Computed values

We ran r²SCAN on Au1 Mg2 Sr1 in #63 and found that its optical absorption per unit volume of a small spherical particle in water between 400 and 700 nm is 20 μm²/μm³ and its optical absorption per unit volume of a small spherical particle in water between 700 and 1350 nm is 6.1 μm²/μm³.
We ran r²SCAN on Au4 Bi1 In1 in #63 and found that its optical absorption per unit volume of a small spherical particle in water between 400 and 700 nm is 14 μm²/μm³ and its optical absorption per unit volume of a small spherical particle in water between 700 and 1350 nm is 2.8 μm²/μm³.
When Sr3Pt4Ga4 in Immm is calculated with r²SCAN, the optical absorption per unit volume of a small spherical particle in water between 400 and 700 nm is 26 μm²/μm³ and the optical absorption per unit volume of a small spherical particle in water between 700 and 1350 nm is 7.4 μm²/μm³.
We ran r²SCAN on Al1 Cu4 Mn1 in #65 and found that its optical absorption per unit volume of a small spherical particle in water between 400 and 700 nm is 20 μm²/μm³ and its optical absorption per unit volume of a small spherical particle in water between 700 and 1350 nm is 5.9 μm²/μm³.
When Cu6 Ga6 Mg1 in #71 is calculated with r²SCAN, the optical absorption per unit volume of a small spherical particle in water between 400 and 700 nm is 11 μm²/μm³ and the optical absorption per unit volume of a small spherical particle in water between 700 and 1350 nm is 2.8 μm²/μm³.
When MnFe2PtN in P4/mmm is calculated with r²SCAN, the optical absorption per unit volume of a small spherical particle in water between 400 and 700 nm is 13 μm²/μm³ and the optical absorption per unit volume of a small spherical particle in water between 700 and 1350 nm is 6.1 μm²/μm³.
When Pt3Se4 in R-3m is calculated with r²SCAN+rVV10, the optical absorption per unit volume of a small spherical particle in water between 400 and 700 nm is 15 μm²/μm³ and the optical absorption per unit volume of a small spherical particle in water between 700 and 1350 nm is 3.9 μm²/μm³.
We ran r²SCAN on Nb2 Pt5 Rh5 in #12 and found that its optical absorption per unit volume of a small spherical particle in water between 400 and 700 nm is 7.8 μm²/μm³ and its optical absorption per unit volume of a small spherical particle in water between 700 and 1350 nm is 2.8 μm²/μm³.
We ran r²SCAN on Au1 In5 Y6 in #65 and found that its optical absorption per unit volume of a small spherical particle in water between 400 and 700 nm is 15 μm²/μm³ and its optical absorption per unit volume of a small spherical particle in water between 700 and 1350 nm is 4.1 μm²/μm³.
We ran r²SCAN on Ca1 Pt1 Sn1 in #189 and found that its optical absorption per unit volume of a small spherical particle in water between 400 and 700 nm is 19 μm²/μm³ and its optical absorption per unit volume of a small spherical particle in water between 700 and 1350 nm is 5.6 μm²/μm³.
We ran r²SCAN on Ru1 Sc2 Sn1 in #123 and found that its optical absorption per unit volume of a small spherical particle in water between 400 and 700 nm is 13 μm²/μm³ and its optical absorption per unit volume of a small spherical particle in water between 700 and 1350 nm is 3.9 μm²/μm³.
We ran r²SCAN on Mg2 Pd3 Sb2 in #160 and found that its optical absorption per unit volume of a small spherical particle in water between 400 and 700 nm is 17 μm²/μm³ and its optical absorption per unit volume of a small spherical particle in water between 700 and 1350 nm is 13 μm²/μm³.